Calculated properties

Crystal  Symmetry  Functional  Result
cubic SrLaMgIn  F-43m  DFT (r2SCAN)  first-neighbor distance r(La–Mg) 3.49 Å; first-neighbor distance r(Sr–In) 3.49 Å; first-neighbor distance r(Sr–Mg) 3.49 Å
rhombohedral Rb<sub>2</sub>Pa(BO<sub>3</sub>)<sub>2</sub>  R-3m  DFT (r2SCAN)  first-neighbor distance r(B–O) 1.38 Å; first-neighbor distance r(Pa–O) 2.27 Å; first-neighbor distance r(Rb–O) 2.96 Å
TlNiIrCl6  P312  r2SCAN+U+rVV10  first-neighbor distance r(Ir–Cl) 2.35 Å; first-neighbor distance r(Ni–Cl) 2.41 Å; first-neighbor distance r(Tl–Cl) 3.14 Å
triclinic C<sub>6</sub>H<sub>14</sub>CuN<sub>8</sub>O<sub>10</sub>  P-1  r2SCAN+rVV10  first-neighbor distance r(N–H) 1.01 Å; first-neighbor distance r(C–H) 1.09 Å; first-neighbor distance r(O–N) 1.24 Å; first-neighbor distance r(C–O) 1.25 Å; first-neighbor distance r(C–N) 1.33 Å; first-neighbor distance r(Cu–O) 1.95 Å
rhombohedral CaY<sub>3</sub>In<sub>4</sub>  R-3m  DFT (r2SCAN)  first-neighbor distance r(Y–In) 3.24 Å; first-neighbor distance r(Ca–In) 3.27 Å
monoclinic palladium(II) diphosphate (Pd<sub>2</sub>P<sub>2</sub>O<sub>7</sub>)  C2/m  DFT (r2SCAN)  first-neighbor distance r(P–O) 1.51 Å; first-neighbor distance r(Pd–O) 1.99 Å
tetragonal RhCu<sub>2</sub>Au  P4/mmm  DFT (r2SCAN)  first-neighbor distance r(Rh–Cu) 2.59 Å; first-neighbor distance r(Cu–Au) 2.71 Å
Th4Si2AsSe  I4/mmm  r2SCAN+rVV10  first-neighbor distance r(Th–As) 2.96 Å; first-neighbor distance r(Th–Se) 3.00 Å; first-neighbor distance r(Th–Si) 3.00 Å
monoclinic PdVSe<sub>4</sub>  Cm  r2SCAN+rVV10  first-neighbor distance r(V–Se) 2.36 Å; first-neighbor distance r(Pd–Se) 2.49 Å
cubic Y<sub>12</sub>Ni<sub>6</sub>Pb  Im-3  DFT (r2SCAN)  nearest-neighbour Ni–Ni distance 2.34 Å; first-neighbor distance r(Y–Ni) 2.66 Å; first-neighbor distance r(Y–Pb) 3.50 Å
monoclinic LiBi<sub>4</sub>Nb<sub>3</sub>O<sub>14</sub>  C2/c  DFT (r2SCAN)  first-neighbor distance r(Nb–O) 1.87 Å; first-neighbor distance r(Li–O) 1.98 Å; first-neighbor distance r(Bi–O) 2.19 Å
monoclinic C<sub>5</sub>H<sub>9</sub>N<sub>9</sub>  P2<sub>1</sub>/m  r2SCAN+rVV10  first-neighbor distance r(C–H) 1.09 Å; nearest-neighbour N–N distance 1.31 Å; first-neighbor distance r(C–N) 1.33 Å